Calculated properties

Crystal, Space group, Functional, Remark, Enthalpy of formation [eV/atom]
W8NbMo, P-1, BEEF-vdW, -, -0.03
ZnHgMg4O6, P-3m1, LDA, -, -2.33
In2Se, P-3m1, GGA-PBEsol, -, -0.29
Zn3HgSe2Te2, R3m, PBEsol+D3, -, -0.27
Ag3Au2, Immm, r²SCAN, -, -0.07
Zn2OS, Pmmn, r2SCAN+rVV10, -, -1.13
Ti4BN3, Pm-3m, GGA-PBEsol, -, -1.60
SnTiZrS6, P3m1, LDA, doubtful: it includes the strain energy of another functional's geometry, -1.19
AuSiAs, R3m, GGA-PBEsol, -, -0.01
Ca2O2Cl3, C2/m, r²SCAN, -, -2.09
IrScLiP, F-43m, GGA-PBEsol, -, -0.80
Zr2YMgC, P4/mmm, r²SCAN, -, -0.36
CuYGe, P6_3mc, HSE, -, -0.80
PbIn2CaI3Br3, P1, HSE, -, -1.15
Al2Ga2As3Sb, Fmm2, HSE, -, -0.46
AlGa3P3Sb, Amm2, GGA-PBEsol, -, -0.32